Computed values

When NbMo2CrN2 (P4mm) (+3% biaxial strain in the (001) plane, other dimensions held) is calculated with PBEsol, the total magnetic moment per atom is 0.34 μB/atom.